DFT-r2SCAN gives YbMg2RuH8 [P-3m1] a r²SCAN bandgap excluding SOC of 0.08 eV.